We ran rev-vdW-DF2 on a layer of H adatoms on tetragonal MoSi₂(110) with Mo/Si termination (surface cell area 1.25 nm²) (remark: not checked against measurements) and found that its integral formation energy per adsorbate at 22.4 nm⁻², referred to gaseous H₂ is -0.10 eV and its integral formation energy per adsorbate at 24.0 nm⁻², referred to gaseous H₂ is -0.02 eV.
We ran optB88-vdW//rev-vdW-DF2 on an atomic chlorine overlayer on the Si/Ti-terminated (131) surface of C54-phase TiSi₂ (a < b < c setting) (surface cell area 1.11 nm²) (remark: not checked against measurements; the surface itself rearranges) and found that its integral formation energy per adsorbate at 6.3 nm⁻², referred to gaseous Cl₂ is -2.40 eV, its integral formation energy per adsorbate at 7.2 nm⁻², referred to gaseous Cl₂ is -2.30 eV and its integral formation energy per adsorbate at 10.9 nm⁻², referred to gaseous Cl₂ is -1.87 eV.